DFT results

LAK with a full core hole on r2SCAN geometries gives an O atom (neighbours Ga at 1.82 Å (which has 4 O), Ga at 1.87 Å (4 O), In at 2.14 Å (5 O)) in amorphous In-Ga-O with In:Ga = 1:2 (defect-free quenched configuration #7, spectral broadening 1 eV, measured ZnO peak used as the energy calibration standard) (remark: not checked against measurements; a learned potential made the glass) a peak absorption cross section at the oxygen K edge (1st peak out of 4) of 0.92 Mb, an O K-edge XAS peak cross-section (peak 2 of 4) of 1.07 Mb, an oxygen K-edge X-ray absorption cross section at peak 3 of 4 of 0.89 Mb and an O K-edge absorption cross section at the 4th of 4 peaks of 0.60 Mb. r2SCAN with half a core hole gives an O atom (neighbours Ga at 1.81 Å (which has 4 O), Ga at 1.84 Å (4 O), Zn at 2.01 Å (4 O)) in a-InGaZnO4 at a low density of 5.24 g/cm³ (defect-free quenched configuration #8, spectral broadening 1 eV, measured ZnO peak used as the energy calibration standard) (remark: not checked against measurements; a learned potential made the glass) a peak absorption cross section at the oxygen K edge (1st peak out of 3) of 1.18 Mb, an O K-edge XAS peak cross-section (peak 2 of 3) of 1.21 Mb and an oxygen K-edge X-ray absorption cross section at peak 3 of 3 of 0.50 Mb. r2SCAN with half a core hole predicts that an O atom (neighbours Zn at 1.94 Å (which has 4 O), In at 2.15 Å (6 O), Zn at 2.21 Å (5 O), In at 2.23 Å (5 O)) in amorphous In-Zn-O with In:Zn = 2:1 (defect-free quenched configuration #4, spectral broadening 1 eV, measured ZnO peak used as the energy calibration standard) (remark: not checked against measurements; a learned potential made the glass) has a peak absorption cross section at the oxygen K edge (1st peak out of 4) of 1.05 Mb, an O K-edge XAS peak cross-section (peak 2 of 4) of 0.70 Mb, an oxygen K-edge X-ray absorption cross section at peak 3 of 4 of 0.86 Mb and an O K-edge absorption cross section at the 4th of 4 peaks of 0.65 Mb. r2SCAN with a full core hole predicts that an O atom (of a hydroxyl; neighbours Zn at 1.92 Å (which has 4 O), Zn at 2.08 Å (5 O), Zn at 2.09 Å (4 O); H at 1.003 Å; 1.0 Å from the defect) at interstitial H (charge +1; as a hydroxyl; nearest metals Zn at 2.5 Å, Zn at 2.6 Å, Zn at 2.6 Å, Zn at 2.7 Å and Zn at 2.7 Å) in amorphous Ga-Zn-O with Ga:Zn = 1:5 (1 eV smearing, energy calibration from the experimental ZnO peak position) (remark: not checked against measurements; a learned potential made the glass; includes a lasting rearrangement of the glass) has a peak absorption cross section at the oxygen K edge (1st peak out of 4) of 0.77 Mb, an O K-edge XAS peak cross-section (peak 2 of 4) of 1.52 Mb, an oxygen K-edge X-ray absorption cross section at peak 3 of 4 of 0.55 Mb and an O K-edge absorption cross section at the 4th of 4 peaks of 0.52 Mb. r2SCAN with half a core hole predicts that an O atom (neighbours Ga at 1.84 Å (which has 5 O), Ga at 1.89 Å (5 O), Ga at 2.01 Å (6 O)) in amorphous indium gallium zinc oxide with an atomic ratio of In:Ga:Zn = 1:4:1 (defect-free quenched configuration #3, spectral broadening 1 eV, measured ZnO peak used as the energy calibration standard) (remark: not checked against measurements; a learned potential made the glass) has a peak absorption cross section at the oxygen K edge (1st peak out of 3) of 1.00 Mb, an O K-edge XAS peak cross-section (peak 2 of 3) of 1.03 Mb and an oxygen K-edge X-ray absorption cross section at peak 3 of 3 of 1.09 Mb. LAK with a full core hole on r2SCAN geometries predicts that the mean spectrum of 8 random O atoms in amorphous indium gallium zinc oxide with an atomic ratio of In:Ga:Zn = 2:1:2 (defect-free quenched configuration #6, spectral broadening 1 eV, measured ZnO peak used as the energy calibration standard) (remark: not checked against measurements; a learned potential made the glass) has a peak absorption cross section at the oxygen K edge (1st peak out of 2) of 0.91 Mb and an O K-edge XAS peak cross-section (peak 2 of 2) of 0.69 Mb. r2SCAN with a full core hole gives the mean spectrum of 8 random O atoms in amorphous Ga-Zn-O with Ga:Zn = 2:1 (defect-free quenched configuration #3, spectral broadening 1 eV, measured ZnO peak used as the energy calibration standard) (remark: not checked against measurements; a learned potential made the glass) a peak photoabsorption cross section in the single-peaked O K-edge spectrum of 1.01 Mb. r2SCAN with a full core hole gives an O atom (neighbours In at 2.06 Å (which has 5 O), In at 2.07 Å (5 O), In at 2.08 Å (6 O); 2.41 Å from the defect) at an O vacancy (charge +2; the missing O was bonded to 4 In; nearest metals In at 2.4 Å, In at 2.4 Å, In at 2.6 Å, In at 2.7 Å and Ga at 3.3 Å) in amorphous In-Ga-Zn oxide (In:Ga:Zn = 3:2:1) (1 eV broadening, energy scale calibrated to ZnO's measured peak) (remark: not checked against measurements; a learned potential made the glass; includes a lasting rearrangement of the glass) a peak absorption cross section at the oxygen K edge (1st peak out of 3) of 1.04 Mb, an O K-edge XAS peak cross-section (peak 2 of 3) of 0.82 Mb and an oxygen K-edge X-ray absorption cross section at peak 3 of 3 of 0.35 Mb. r2SCAN with half a core hole gives an O atom (neighbours In at 2.08 Å (which has 6 O), In at 2.15 Å (6 O), In at 2.17 Å (6 O), In at 2.59 Å (6 O)) in amorphous In-Zn-O with In:Zn = 1:1 (defect-free quenched configuration #5, spectral broadening 1 eV, measured ZnO peak used as the energy calibration standard) (remark: not checked against measurements; a learned potential made the glass) a peak absorption cross section at the oxygen K edge (1st peak out of 4) of 0.82 Mb, an O K-edge XAS peak cross-section (peak 2 of 4) of 1.08 Mb, an oxygen K-edge X-ray absorption cross section at peak 3 of 4 of 0.39 Mb and an O K-edge absorption cross section at the 4th of 4 peaks of 0.38 Mb. r2SCAN with half a core hole gives an O atom (neighbours In at 2.08 Å (which has 5 O), In at 2.08 Å (6 O), Zn at 2.15 Å (5 O), In at 2.50 Å (5 O); 3.76 Å from the defect) at an O vacancy (charge 0; the missing O was bonded to 3 In and 1 Ga; nearest metals In at 1.7 Å, In at 2.3 Å, Ga at 2.5 Å, Ga at 2.8 Å and In at 2.8 Å) in amorphous indium gallium zinc oxide with an atomic ratio of In:Ga:Zn = 2:3:1 (1 eV smearing, energy calibration from the experimental ZnO peak position) (remark: not checked against measurements; a learned potential made the glass) a peak absorption cross section at the oxygen K edge (1st peak out of 3) of 0.79 Mb, an O K-edge XAS peak cross-section (peak 2 of 3) of 0.96 Mb and an oxygen K-edge X-ray absorption cross section at peak 3 of 3 of 0.35 Mb. r2SCAN with a full core hole predicts that an O atom (neighbours Ga at 1.87 Å (which has 5 O), Ga at 1.91 Å (5 O), In at 2.25 Å (6 O)) in amorphous In-Ga-O with In:Ga = 1:1 (defect-free quenched configuration #6, spectral broadening 1 eV, measured ZnO peak used as the energy calibration standard) (remark: not checked against measurements; a learned potential made the glass) has a peak absorption cross section at the oxygen K edge (1st peak out of 4) of 0.86 Mb, an O K-edge XAS peak cross-section (peak 2 of 4) of 0.97 Mb, an oxygen K-edge X-ray absorption cross section at peak 3 of 4 of 0.94 Mb and an O K-edge absorption cross section at the 4th of 4 peaks of 0.35 Mb.